Computed values

Q: What does r²SCAN+rVV10 with HSE06 band edges + a polaron self-interaction correction give for a Bi substitutional on Mg in MgZnSe2 (space group P-4m2, #115) (ordered alloy)?
A: The zero-phonon energy for hole capture at a centre of charge 0 is 2.07 eV, the relaxation energy E_rel (hole capture, initial charge 0) is 0.76 eV, the average phonon energy for hole capture in charge state 0 is 15 meV, the HR factor S, lower limit (h⁺ capture, charge state 0) is 51.2, the classical activation energy for non-radiative capture of a hole by the defect with charge 0 is 0.56 eV and the emission bandwidth at 300 K for hole capture by a center of charge 0 is 0.47 eV.